Computed values

When Fe (Im-3m) is measured, the shear modulus is 83 GPa (bcc), the Young's modulus is 207 GPa (α, bcc, 298 K) and the C11 is 237 GPa (α, bcc, single crystal, 298 K). At the r2SCAN meta-GGA level, bcc Fe (Im-3m) shows a density of states within about 0.2 eV of the Fermi level of 0.754 states/eV per atom, a mean Fermi velocity of 4.436 10⁵ m/s, a spin polarisation near the Fermi level of -67.43 %, a shear modulus (Hill average) of 64.84 GPa, a Young's modulus (Hill average) of 173.9 GPa and an elastic constant C11 of 229.1 GPa. At the DFT (PBEsol) level, L11 PtCu (R-3m) (-1% biaxial strain in the (0001) plane) shows a density of states within about 0.2 eV of the Fermi level of 0.423 states/eV per atom and a mean Fermi velocity of 7.489 10⁵ m/s. According to DFT-LDA, GaRhLi2 (No. 216) ((001) in-plane biaxial strain of -1.5%) has a density of states within about 0.2 eV of the Fermi level of 0.323 states/eV per atom and a mean Fermi velocity of 7.798 10⁵ m/s. At the DFT-LDA level, LiPtIn2 (Fm-3m) shows a density of states within about 0.2 eV of the Fermi level of 0.255 states/eV per atom and a mean Fermi velocity of 10.72 10⁵ m/s. According to PW91, ZnCdPF (No. 187) has a density of states within about 0.2 eV of the Fermi level of 0.076 states/eV per atom. At the DFT (PBEsol) level, NiFe2Mn (No. 12) ((001) in-plane biaxial strain of -1%) (remark: doubtful) shows a density of states within about 0.2 eV of the Fermi level of 1.540 states/eV per atom, a mean Fermi velocity of 2.344 10⁵ m/s, a spin polarisation near the Fermi level of -10.73 %, a largest spin moment on one atom of 1.365 μB, an energy relative to the unstrained cell of 2.150 meV/atom and a mean in-plane stress, positive in tension of -3.365 GPa. According to DFT (PBEsol), fluorite-type CuAl2 ((001)-plane biaxial strain: +3%, cell clamped out of plane) has a density of states within about 0.2 eV of the Fermi level of 0.295 states/eV per atom, a mean Fermi velocity of 11.07 10⁵ m/s, an energy relative to the unstrained cell of 18.40 meV/atom and a mean in-plane stress, positive in tension of 6.169 GPa. According to WC, Cu2Na (No. 227) (fixed NaAg2 cell) has a density of states within about 0.2 eV of the Fermi level of 0.354 states/eV per atom. At the DFT (PBE) level, Pb4Pd (No. 68) (-1% axial strain in the [010] direction) (remark: doubtful) shows a density of states within about 0.2 eV of the Fermi level of 0.470 states/eV per atom. At the DFT (PBEsol) level, PdCo3Si4 (No. 146) (+1.5% axial strain in the [0001] direction) shows a density of states within about 0.2 eV of the Fermi level of 0.441 states/eV per atom. At the r2SCAN meta-GGA level, Ru3Rh (Pm-3m) shows a density of states within about 0.2 eV of the Fermi level of 0.920 states/eV per atom and a mean Fermi velocity of 6.477 10⁵ m/s. At the r2SCAN+rVV10 level, MoSnSe4 (No. 10) shows a density of states within about 0.2 eV of the Fermi level of 0.497 states/eV per atom.